Calculated properties

Within r²SCAN + T-matrix and Boltzmann transport, Ti on Sn's site in rutile SnO2 (P42/mnm) (neutral, 1e20 defects/cm³, 300 K, relaxation-time approximation) (remark: this method missed its lab check) is found to have a phonon frequency at 50% cumulative lattice thermal conductivity of 2.9 THz and a phonon mean free path (MFP) at which cumulative κ reaches 50% of the total of 79 nm.
The H-Fe pair (H$_{i}$–Fe$_{i}$) in diamond cubic Si (overall spin moment 2 μB when the defect charge is +1, 3 μB when it is 0, metastable arrangement when it is +1) was studied in HISS, where its offset ΔQ of the potential energy curve minima for charge states +1 and 0 equals 1.44 amu^½ Å and its largest shift in atomic position between the relaxed +1 and 0 charge states equals 0.16 Å.